- AlCdIrRh (F4̄3m): PET-OMat-S (machine-learned potential) lowest zone-center optical phonon frequency (negative if imaginary) 144.6 cm⁻¹